{"formula": "monoclinic Sc2S2O6ClF", "sg": "Pm", "case": "same cell size and shape as Sc2Se2O6ClF", "xc": "GGA-PBEsol", "ε_s": 9.7}
{"formula": "monoclinic AuVO3", "sg": "Cm", "xc": "GGA-PBEsol", "ε_s": 11.0}